{"compound": "PtTe2", "space_group": "P63mc, No. 186", "method": "r2SCAN+rVV10", "colour CIELAB (L*)": 78, "colour CIELAB (a*)": 2, "colour CIELAB (b*)": -5, "colour CIELAB (C*)": 5}
{"compound": "ScPd2Zn", "space_group": "Fm-3m, No. 225", "method": "r2SCAN", "nearest neighbours (Pd–Zn) [Å]": 2.74, "nearest neighbours (Sc–Pd) [Å]": 2.74}
{"compound": "C20H20S2", "space_group": "P-1, No. 2", "method": "r2SCAN+rVV10", "electrons per atom (filled shells, C 2p)": 3.1, "electrons per atom (filled shells, H 1s)": 0.7, "band centre from the valence band top (filled shells, H 1s) [eV]": -5.66, "electrons per atom (filled shells, S 3p)": 3.9, "band centre from the valence band top (filled shells, S 3p) [eV]": -4.03}
{"compound": "TlGdZnS3", "space_group": "Cmcm, No. 63", "method": "r2SCAN+rVV10 shifted to the HSE06 gap", "refractive index at long wavelengths": 2.48, "electronic permittivity": 6.16, "refractive index at 589 nm": 2.63, "birefringence at long wavelengths": 0.057, "birefringence at 589 nm": 0.063, "Abbe number": 13}
{"compound": "YZr2", "space_group": "Cmcm", "method": "r2SCAN", "permittivity at 633 nm (ε1)": -2.4, "permittivity at 633 nm (ε2)": 28}
{"compound": "Rb2CaSe2", "space_group": "Ibam, No. 72", "method": "r2SCAN+rVV10", "distance to the next valence band [eV]": 0.30}
{"compound": "K3NaZr2O6", "space_group": "C2/m, No. 12", "method": "r2SCAN", "volume [Å³ per atom]": 14.6}
{"compound": "CeCl3F", "space_group": "C2/m", "method": "r2SCAN+rVV10", "hole mass (at 18° from the normal to the bc plane) [m_e]": 1.3, "hole mass (along b) [m_e]": 2.8, "hole mass (at 18° from c) [m_e]": 4.6}
{"compound": "LaAg5Se4", "space_group": "Immm, No. 71", "method": "r2SCAN", "colour CIELAB (L*)": 61, "colour CIELAB (a*)": 0.00, "colour CIELAB (b*)": -4, "colour CIELAB (C*)": 4}
{"compound": "CaSnCl4", "space_group": "C2/m, No. 12", "method": "r2SCAN+rVV10", "hole mass (at 12° from the normal to the ab plane) [m_e]": 0.77, "hole mass (along b) [m_e]": 1.3, "hole mass (at 12° from a) [m_e]": 3.4}
{"compound": "C12H12Cl3NO2", "space_group": "P-1, No. 2", "method": "r2SCAN+rVV10", "electrons per atom (filled shells, N 2p)": 3.3, "band centre from the valence band top (filled shells, N 2p) [eV]": -5.29, "electrons per atom (filled shells, Cl 3p)": 5.0, "band centre from the valence band top (filled shells, Cl 3p) [eV]": -3.78}
{"compound": "NdNi2As2", "space_group": "I4/mmm, No. 139", "method": "r2SCAN", "reflectance (450 nm) [%]": 40, "reflectance (550 nm) [%]": 48, "reflectance (633 nm) [%]": 56, "reflectance (650 nm) [%]": 56}